Calculations on the S interstitial (S_i) in Ni3 Si1 (Pm-3m, cubic) (lowest-energy site, S coordinated by 6 Ni and 2 Si, relative to gas-phase S2) with PBEsol on rescaled r²SCAN geometries (remark: not checked against measurements; the small cell strains the interstitial, raising its energy) yield a heat of solution without zero-point correction of 3.12 eV and an impurity solution energy after r2SCAN zero-point correction of 3.16 eV.
With r²SCAN+rVV10 with HSE06 band edges + a hydrogenic model with r²SCAN's band mass, we obtain for Sc on Cd's site in wurtzite CdS (P63mc) (remark: less sure for a partly filled d or f shell; this method missed its lab check) a donor level (1+/0) above Ev of 2.20 eV and a donor level (1+/0) below Ec of 0.03 eV.